Computed values

## Al3AsGaSb3 (space group R3m)
r²SCAN results
K0: 59 GPa

## K2SiH6 (space group P-3m1)
GGA-PBEsol results
K0: 21 GPa